Computed values

Formula & Space group & Functional & Calculated band gap [eV] \\
\hline
SnGe3C6 & R3m & HISS & 0.0 \\